orthorhombic MgCuAl (Imma, orthorhombic), P = 10 GPa by PET-OMAD-S (machine-learned potential) → wavenumber of the lowest-lying optical phonon at the Brillouin zone centre (negative if imaginary) 101.8 cm-1
tetragonal Ti<sub>2</sub>Sn (I4/mmm, tetragonal), +1.2% shear, axes [001] and [100] by HSE06 → wavenumber of the lowest-lying optical phonon at the Brillouin zone centre (negative if imaginary) 191.4 cm-1